Calculated properties

Ge$_{5}$O$_{8}$(OH)$_{4}$ in P-1 | r²SCAN+rVV10 | volume per atom 8.3 Å³/atom
Nb12O29 in C2/m, neutral O vacancy, O-rich | r2SCAN | formation enthalpy 4.62 eV